At the transition-state theory on optB88-vdW//r2SCAN+rVV10 level, the reaction Ru(EtCp)2 → C14H17Ru* + H* (by C-H scission, on the surface's metal atoms; Ru(EtCp)2 = bis(ethylcyclopentadienyl)ruthenium) at a full inhibitor layer of (dimethylamino)dimethyl(octyl)silane (bound by SiMe2(nOct)(NMe2) → SiC12H28N* + ½ H2; 1.1 per nm²) on clean TiN(100) (10 Pa gas pressure, 1.78 nm² cell) (remark: not checked against measurements; with estimated vibrations) shows a lg(k<sub>rev</sub>/s⁻¹), T = 250 °C of 11.4 and a log10 of the probability of reaction per gas-surface collision at 250 °C of -13.6.